| compound | symmetry | case | method | remark | result |
|---|---|---|---|---|---|
| CrOCl (chromium(III) oxychloride) | Pmmn, No. 59 | two-dimensional (2D) nanosheet, 1 layer thick | rev-vdW-DF2 | - | largest local magnetic moment (spin contribution) 2.832 μ_B |
| thallium mercury tin telluride Tl2HgSnTe4 | No. 121 | (100) surface plane, 16.8 Å thick film | mBEEF | doubtful: it includes the strain energy of another functional's geometry | surface energy γ 0.1 J m-2 |
| ZrSnS$_3$Se | Imm2, No. 44 | point defect Ga$_{Sn}$, 1 of 4 replaced | LAK | doubtful: it includes the strain energy of another functional's geometry | energy of substitution 0.2 eV |
| CsScMnBr6 | P312 | (11-20) surface, 13.6 Å film | DFT (r2SCAN) | - | electron affinity 3.8 eV |
| Cu2Sb3 | R-3c | (10-11) surface, 14.0 Å film | HISS | doubtful: it includes the strain energy of another functional's geometry | surface energy γ 0.5 J m-2 |
| Sr3VSi2O8 | P-3m1 | Sn substituting for Si, 1 in 6 | DFT (r2SCAN) | - | total spin moment per cell 9 μ_B; largest local magnetic moment (spin contribution) 2.289 μ_B |
| TaNb$_7$C$_4$ | P-1, No. 2 | distant pair | r²SCAN+SOC | - | electronic DOS in a window of about ±0.4 eV centered on the Fermi energy 0.344 states/eV per atom |
| NbVC | C2/m | (010) surface, 4.5 Å film | DFT (r2SCAN) | - | electronic DOS in a window of about ±0.2 eV centered on the Fermi energy 0.670 states/eV per atom |